First-principles data

- Ag5Te2Se (C2/c), -2.4% biaxial strain in the (001) plane: PBEsol mean atomic volume 24 Å³/atom
- cubic AlCr (Fd-3m, No. 227): PBEsol incompressibility 142 GPa
- BaIn4GeSi2 (P4/mmm): SevenNet-0 (machine-learned potential) (remark: without LO-TO splitting) highest optical phonon frequency at Γ 318 cm-1
- cubic CoBaNaH6 (F-43m, No. 216), +2.25% shear strain between [110] and [001]: HSE06 average nearest-neighbor distance 1.794 angstrom, shortest center-to-vertex distance in the Co coordination polyhedron 1.547 angstrom, longest center-to-vertex distance in the Co coordination polyhedron 1.549 angstrom
- hexagonal YCaSe2 (P63/mmc, No. 194): LDA calculated band gap Eg 0.0 eV
- rhombohedral LuYC3N6 (R3, No. 146): MACE-MPA-0 (machine-learned potential) elastic tensor component C44 24.43 GPa, isotropic Poisson ratio (VRH) 0.367, vL (polycrystal) 5.846 km/s, speed of sound (shear waves, polycrystal) 2.681 km/s, Debye temperature from elastic wave velocities 358.7 K
- rhombohedral CdSiF6 (R-3, No. 148): PET-MAD-S 1.6 (machine-learned potential) lowest zone-center optical phonon frequency (negative if imaginary) 118.0 cm-1
- orthorhombic Cu2Ca2AsSb (Pmma, No. 51): PET-OMAD-S (machine-learned potential) mean atomic volume 21 Å³/atom